compound  space group  system  method  lowest zone-centre optic mode frequency (negative when imaginary) [cm-1]
AlC2  P6/mmm  on the lattice of AlB2  r2SCAN  -1140
WCuIrRh  I-4m2  -  r2SCAN  132.9